L12 AuCu3 (space group Pm-3m), Ti substituting for Au, 1 in 8
functional: r²SCAN
lattice constant a: 3.732 Å
mean distance from the doped site to its 12 nearest neighbours: 2.611 Å
change in volume per atom: -0.407 %

CsNaTiO3 (space group Cmcm, No. 63), Ti-site vanadium, 1 in every 8 substituted
functional: HSE06
lattice constant a: 6.007 Å
lattice constant b: 11.37 Å
lattice constant c: 5.597 Å
mean distance from the doped site to its 5 nearest neighbours: 1.897 Å
change in volume per atom: -0.130 %

Ga4N3As (space group Pm, No. 6), Si_As, 1 in every 4 substituted
functional: r²SCAN
lattice constant a: 5.575 Å
lattice constant b: 3.278 Å
lattice constant c: 5.999 Å
mean distance from the doped site to its 4 nearest neighbours: 2.300 Å
change in volume per atom: -0.577 %

Pt7Ag5 (space group P2/m, No. 10)
functional: r²SCAN
lattice constant a: 6.306 Å
lattice constant b: 3.998 Å
lattice constant c: 7.992 Å

CrIr2Zn (space group P4/mmm, No. 123)
functional: GGA-PBEsol
lattice constant a: 2.721 Å
lattice constant c: 7.094 Å
density: 15.86 g/cm³
mean distance to the nearest neighbour: 2.586 Å
shortest distance between two atoms: 2.553 Å

rock-salt GaTe (space group Fm-3m, No. 225), Si_Ga, 1 in every 27 substituted
functional: r²SCAN
lattice constant a: 5.865 Å
mean distance from the doped site to its 6 nearest neighbours: 2.881 Å
change in volume per atom: -0.144 %

In2Si2O7 (space group Fd-3m), Te substituting for Si, 1 in 8
functional: r²SCAN
lattice constant a: 9.594 Å
mean distance from the doped site to its 6 nearest neighbours: 2.130 Å
change in volume per atom: 4.776 %

InGa3N4 (space group P-4m2)
functional: r²SCAN
lattice constant a: 3.258 Å
lattice constant c: 9.297 Å

ordered Ga0.125Al0.875As (space group Amm2, No. 38), Cd_Al (site 4 of 4), 1 in every 21 substituted
functional: r²SCAN
lattice constant a: 4.018 Å
lattice constant b: 16.05 Å
lattice constant c: 11.44 Å
mean distance from the doped site to its 4 nearest neighbours: 2.607 Å
change in volume per atom: 0.804 %

CsCuC2 (space group P42/mmc, No. 131), N_C, 1 in every 16 substituted
functional: r²SCAN
lattice constant a: 4.882 Å
lattice constant c: 9.295 Å
mean distance from the doped site to its nearest neighbour: 1.193 Å
change in volume per atom: -1.043 %

CdO (space group I4/mcm, No. 140), Cl_O, 1 in every 16 substituted
functional: r²SCAN
lattice constant a: 7.718 Å
lattice constant c: 4.777 Å
mean distance from the doped site to its 5 nearest neighbours: 2.608 Å
change in volume per atom: 3.566 %

CrPt6Ga (space group P4/mmm), Zn substituting for Ga, 1 in 4
functional: r²SCAN
lattice constant a: 3.906 Å
lattice constant c: 7.789 Å
mean distance from the doped site to its 12 nearest neighbours: 2.763 Å
change in volume per atom: -0.229 %

ordered GaAs0.5Sb0.5 (space group P21, No. 4)
functional: GGA-PBEsol
lattice constant a: 4.020 Å
lattice constant b: 7.460 Å
lattice constant c: 5.779 Å

K4AuCuAs2 (space group C2/m, No. 12), Ba_K, 1 in every 16 substituted
functional: r²SCAN
lattice constant a: 7.685 Å
lattice constant b: 9.930 Å
lattice constant c: 5.934 Å
mean distance from the doped site to its 15 nearest neighbours: 3.680 Å
change in volume per atom: -0.441 %

NbGaF6 (space group R-3)
functional: GGA-PBEsol
lattice constant a: 6.286 Å
lattice constant c: 15.61 Å

Pt2Al3 (space group P-3m1, No. 164), Na_Pt, 1 in every 18 substituted
functional: r²SCAN
lattice constant a: 4.243 Å
lattice constant c: 5.189 Å
mean distance from the doped site to its 11 nearest neighbours: 2.849 Å
change in volume per atom: 1.514 %

Na2MgIrO4 (space group P2/m, No. 10), N_O (6-fold site), with 6.25% nitrogen
functional: r²SCAN
lattice constant a: 5.248 Å
lattice constant b: 3.138 Å
lattice constant c: 5.554 Å
mean distance from the doped site to its 6 nearest neighbours: 2.255 Å
change in volume per atom: 0.740 %

Ni2FeTaO6 (space group R3, No. 146), P_O (site 1 of 2), 1 in every 24 substituted
functional: r²SCAN
lattice constant a: 5.116 Å
lattice constant c: 14.12 Å
mean distance from the doped site to its 4 nearest neighbours: 2.235 Å
change in volume per atom: 2.769 %

Al5P3AsSb (space group R3m), Te substituting for P (site 2 of 3), 1 in 12
functional: r²SCAN
lattice constant a: 4.024 Å
lattice constant c: 49.12 Å
mean distance from the doped site to its 4 nearest neighbours: 2.687 Å
change in volume per atom: 1.411 %

Zr3TiN4 (space group C2/m), O substituting for N (next to 2 Ti and 4 Zr), 6.25% O
functional: r²SCAN
lattice constant a: 10.59 Å
lattice constant b: 3.195 Å
lattice constant c: 5.521 Å
mean distance from the doped site to its 6 nearest neighbours: 2.352 Å
change in volume per atom: 0.218 %

Hf2TiCN2 (space group P-3m1), Sn substituting for Hf, 1 in 8
functional: r²SCAN
lattice constant a: 3.178 Å
lattice constant c: 7.732 Å
mean distance from the doped site to its 6 nearest neighbours: 2.274 Å
change in volume per atom: 0.704 %

Mg3TaPd4 (space group P4/mmm, No. 123), Ta-site vanadium, 1 in every 4 substituted
functional: r²SCAN
lattice constant a: 2.963 Å
lattice constant c: 14.31 Å
mean distance from the doped site to its 12 nearest neighbours: 2.828 Å
change in volume per atom: -0.264 %

In3AlAs4 (space group Pm), Ge substituting for Al (site 1 of 2), 1 in 4
functional: r²SCAN
lattice constant a: 8.540 Å
lattice constant b: 4.294 Å
lattice constant c: 11.89 Å
mean distance from the doped site to its 4 nearest neighbours: 2.554 Å
change in volume per atom: 1.024 %

Mn2CoPtNi8 (space group P2/m, No. 10)
functional: r²SCAN
lattice constant a: 5.079 Å
lattice constant b: 3.571 Å
lattice constant c: 8.012 Å
β of the conventional cell: 108.2 °

SnGe2Se2Te (space group P3m1, No. 156), Bi_Ge (site 3 of 4), with 25% bismuth
functional: r²SCAN
lattice constant a: 4.065 Å
lattice constant c: 22.93 Å
mean distance from the doped site to its 6 nearest neighbours: 3.237 Å
change in volume per atom: 2.715 %

rhombohedral Bi2Te3 (space group R-3m), Si substituting for Te (6-fold site), 1 in 21
functional: r2SCAN+D3(BJ)
lattice constant a: 4.367 Å
lattice constant c: 30.94 Å
mean distance from the doped site to its 6 nearest neighbours: 2.999 Å
change in volume per atom: -2.647 %

layered perovskite K2ZnF4, O_F (6-fold site), 1 in every 20 substituted
functional: HSE06
lattice constant a: 4.094 Å
lattice constant c: 13.16 Å
mean distance from the doped site to its 2 nearest neighbours: 2.018 Å
change in volume per atom: 0.479 %

wurtzite SiC, Ir_Si, with 2.78% iridium
functional: r²SCAN
lattice constant a: 3.086 Å
lattice constant c: 5.056 Å
mean distance from the doped site to its 4 nearest neighbours: 2.018 Å
change in volume per atom: 0.845 %

TaW4Ge2Si8 (space group I4/mmm, No. 139), Al_Si (site 2 of 4), with 12.5% aluminum
functional: r²SCAN
lattice constant a: 3.240 Å
lattice constant c: 40.24 Å
mean distance from the doped site to its 10 nearest neighbours: 2.676 Å
change in volume per atom: 1.128 %

cinnabar HgTe, Ge_Te, with 8.33% germanium
functional: r²SCAN
lattice constant a: 4.613 Å
lattice constant c: 10.18 Å
mean distance from the doped site to its 2 nearest neighbours: 2.564 Å
change in volume per atom: -3.379 %

ordered Cd0.2Hg0.8Te (space group Imm2, No. 44)
functional: r²SCAN
lattice constant a: 4.651 Å
lattice constant b: 23.23 Å
lattice constant c: 6.564 Å
density: 7.272 g/cm³
mean distance to the nearest neighbour: 2.842 Å
shortest distance between two atoms: 2.839 Å

K2N2F (space group P-1, No. 2)
functional: r²SCAN
lattice constant a: 3.785 Å
lattice constant b: 3.956 Å
lattice constant c: 7.240 Å